With HSE03, we obtain for B3C6PN2 (P1, No. 1) (remark: doubtful: it includes the strain energy of another functional's geometry) an energy of mixing from BC2N and BC2P in the Pmm2 structure of 119.7 meV/atom.